Zr15GeO32 (I-42m) by r2SCAN => D_calc 6.03 g/cm3, energy above the convex hull of competing phases 32 meV/atom, cohesion energy 7.35 eV atom⁻¹
Hf3GeNbO6(AsO4)3 (Cm) by r2SCAN => D_calc 5.64 g/cm3, energy above the convex hull of competing phases 35 meV/atom, cohesion energy 5.85 eV atom⁻¹
B18C5N17 (I-4) by r2SCAN => shear modulus 363 GPa, modulus of elasticity 830 GPa
InHfIr2 (Fm-3m), (110) surface by PBEsol => workfunction 4.40 eV
CuCe4O9 (Fmmm) by r2SCAN => mean atomic volume 13.1 Å3/atom
ErScNi (Pnma) by BEEF-vdW => D_calc 7.20 g/cm3, DOS at E_F 1.07 per eV per atom
ordered chalcopyrite zinc tin phosphide by HSE06 => computed minimum direct energy gap 1.68 eV [experiment: band gap 1.66 eV (298 K, direct)]
Cd11GdAsO8S3 (P1) by r2SCAN => D_calc 6.15 g/cm3, energy above the convex hull of competing phases 149 meV/atom, cohesion energy 3.23 eV atom⁻¹
Zr5Te4 (I4/m) by r2SCAN => magnetization M 0.00 μB/atom
Ti2VW (Fm-3m), (111) surface by r2SCAN+rVV10 => workfunction 3.93 eV
Bi3Pt4Sb5 (P-1) by r2SCAN => magnetization M 0.00 μB/atom
Cs2MgIr8Al5Ge2 (I4/mmm) by r2SCAN+rVV10 => formation energy from the elements -0.68 eV atom⁻¹